[WC] ordered InAs0.75Sb0.25 (space group I-42m), point defect V_{As} (q = 0) (site 1 of 2), simulation box of 32 atoms: computed occupied-unoccupied gap = 0.000 eV
[TASK] Pt3Au (space group Pmmm), (110) surface, 4.6 Å film: vacuum work function = 5.38 eV
[LDA] LaScPd2 (space group P4/mmm), (110)-oriented surface, 11.9-Å-thick slab: D(E) averaged from about 0.2 eV below to about 0.2 eV above EF = 0.928 states/eV per atom
[vdW-DF3-opt2] fcc rhodium, substitutional vanadium, 6.25% V doping: D(E) averaged from about 0.4 eV below to about 0.4 eV above EF = 1.286 states/eV per atom
[TASK] ordered Mg0.25Hg0.75S0.25Te0.75 (space group Amm2): hole effective mass mh* harmonically averaged over directions = 0.125 m_e
[HSE06] Ti2AgAl3 (space group R-3m): D(E) averaged from about 0.4 eV below to about 0.4 eV above EF = 0.363 states/eV per atom, degree of spin polarisation around EF = -39.20 %, highest spin moment of any atom = 0.934 μB
[r²SCAN] Sr5Ca2 (space group C2/c): D(E) averaged from about 0.4 eV below to about 0.4 eV above EF = 1.419 states/eV per atom
[GGA-PBEsol] CaZrFe4Si4 (space group P4/mmm), point defect Al_{Si} (5-fold site), substituted fraction x = 1/16 (remark: doubtful): ⟨dNN⟩ (dopant site, 5-fold coordination) = 2.329 Å
[HSE06] KHS (potassium hydrosulfide) (space group Cmcm), (100)-oriented surface, 7.0-Å-thick slab: surface energy σ = 0.16 J/m^2
[GGA-PBEsol] Ba2CN2BrI (space group Cm), point defect C_{Br} (q = 0), relative to the pure elements, supercell of 28 atoms (remark: doubtful: it relaxed to a cell whose proportions differ from the given one's by over 8%): defect formation enthalpy ΔHf = 8.33 eV
[HSE06] Y3Sb2S (space group P-3m1), (11-20) surface, 12.5 Å film: D(E) averaged from about 0.2 eV below to about 0.2 eV above EF = 0.273 states/eV per atom
[TASK] In2SnSe (space group I-42d), (110)-oriented surface, 6.7-Å-thick slab: IP = 4.45 eV